Within DFT-r2SCAN, In2SeS2 in I41md is found to have a shear modulus of 12 GPa and a Young modulus of 30 GPa.

V5Ge3 in I4/mcm was studied in DFT-r2SCAN, where its shear modulus equals 113 GPa and its Young modulus equals 269 GPa.

Ru2Be2Al in P4/mbm was studied in DFT-r2SCAN, where its shear modulus equals 151 GPa and its Young modulus equals 367 GPa.

Within DFT-r2SCAN, Zn3MoN4 in Pmn21 is found to have a shear modulus of 64 GPa and a Young modulus of 170 GPa.

Within DFT-r2SCAN, CaLaSn2 in Pmmn is found to have a shear modulus of 31 GPa and a Young modulus of 77 GPa.

Within DFT-r2SCAN, Pt2Au in P-3m1 is found to have a shear modulus of 44 GPa and a Young modulus of 125 GPa.

Within DFT-r2SCAN, AuAl7W12O48 in P1 is found to have a shear modulus of 35 GPa and a Young modulus of 79 GPa.

Within r2SCAN+rVV10, SrCu in P63/mmc is found to have a shear modulus of 11 GPa and a Young modulus of 30 GPa.

Within DFT-r2SCAN, CeRuRh in Imma is found to have a shear modulus of 41 GPa and a Young modulus of 114 GPa.

Sc2ZnGa5 in Pbam was studied in DFT-r2SCAN, where its shear modulus equals 64 GPa and its Young modulus equals 155 GPa.

Magnéli phase V3O5 in P2/c was studied in r2SCAN+U, where its shear modulus equals 94 GPa and its Young modulus equals 245 GPa.

Within r2SCAN+rVV10, NbSe4 in P4/mcc is found to have a shear modulus of 42 GPa and a Young modulus of 101 GPa.

AgH2As3O9 in P-1 was studied in r2SCAN+rVV10, where its shear modulus equals 22 GPa and its Young modulus equals 58 GPa.

Within DFT-r2SCAN, Y2Ni12Si7 in P-6 is found to have a shear modulus of 69 GPa and a Young modulus of 183 GPa.

Within DFT-r2SCAN, Sc6IrAg5 in Cmmm is found to have a shear modulus of 34 GPa and a Young modulus of 91 GPa.

Ta2Se in P4/nmm was studied in r2SCAN+D4, where its shear modulus equals 44 GPa and its Young modulus equals 111 GPa.

Within DFT-r2SCAN, CuGeAsS in R3m is found to have a shear modulus of 40 GPa and a Young modulus of 102 GPa.

Y2AgS in Cmcm was studied in DFT-r2SCAN, where its shear modulus equals 32 GPa and its Young modulus equals 85 GPa.

Within DFT-r2SCAN, TiAl3-type Pd3Tl in I4/mmm is found to have a shear modulus of 41 GPa and a Young modulus of 114 GPa.

Within r2SCAN+rVV10, CaCuIn3 in Pmma is found to have a shear modulus of 33 GPa and a Young modulus of 84 GPa.

Ba2CeO4 in Pbam was studied in DFT-r2SCAN, where its shear modulus equals 38 GPa and its Young modulus equals 100 GPa.

Within r2SCAN+rVV10, LiCu2PSe4 in Pmn21 is found to have a shear modulus of 22 GPa and a Young modulus of 59 GPa.

Within DFT-r2SCAN, Zr5Ru19P12 in P-62m is found to have a shear modulus of 94 GPa and a Young modulus of 250 GPa.

Within DFT-r2SCAN, ScNi3 in Pm-3m is found to have a shear modulus of 81 GPa and a Young modulus of 209 GPa.

Within DFT-r2SCAN, MgPt5 in Cmmm is found to have a shear modulus of 87 GPa and a Young modulus of 231 GPa.

Cu8V7WO32 in P1 was studied in r2SCAN+U+rVV10, where its shear modulus equals 43 GPa and its Young modulus equals 113 GPa.

V2Ru3Be in P-3m1 was studied in DFT-r2SCAN, where its shear modulus equals 128 GPa and its Young modulus equals 331 GPa.

Within DFT-r2SCAN, ScMoO4 in C2/m is found to have a shear modulus of 90 GPa and a Young modulus of 235 GPa.

VWSe2S2 in P-6m2 was studied in DFT-r2SCAN, where its shear modulus equals 25 GPa and its Young modulus equals 60 GPa.

Hf15RhSi16 in Cm was studied in DFT-r2SCAN, where its shear modulus equals 83 GPa and its Young modulus equals 211 GPa.

CuNiMnO4 in P4122 was studied in r2SCAN+U, where its shear modulus equals 66 GPa and its Young modulus equals 176 GPa.

Within DFT-r2SCAN, Sc5Ga6 in Cmmm is found to have a shear modulus of 45 GPa and a Young modulus of 113 GPa.